LaPd2Al4Si (P4/nmm) by PBEsol => density of states within about 0.4 eV of the Fermi energy 0.361 states/eV per atom
NaIBr$_{2}$ (P6$_{3}$/mmc), Br-site Te, site fraction 1/16 by r2SCAN => energy of substitution 1.78 eV
FePd$_{2}$Au (110) surface (P4/mmm), d$_{slab}$ = 7.8 Å by HSE12s => magnetization M 0.99 μB/atom
K$_{2}$TeSe$_{3}$ (P2$_{1}$/c), Se-site Sb (site 3 of 3), site fraction 1/12 by r2SCAN => total spin magnetic moment of the cell 1 μB, maximum spin magnetic moment on a single atom 0.124 μB
ScMoB2 (Amm2) by HSE06 => calculated VBM–CBM gap 0.00 eV
La$_{2}$GaAl$_{7}$ (P-4m2), Al-site Tl (site 3 of 5), Tl doping level: 7.14% by PBEsol => density of states within about 0.4 eV of the Fermi energy 0.495 states/eV per atom
CoNi2Sb (P4/mmm), neutral Co vacancy, 32-atom cell, from the pure elements by r²SCAN+rVV10 => formation enthalpy 0.15 eV
BaIrRh$_{2}$In$_{4}$ (10-10) surface (R-3m), d$_{slab}$ = 6.5 Å by r2SCAN => density of states within about 0.2 eV of the Fermi energy 0.646 states/eV per atom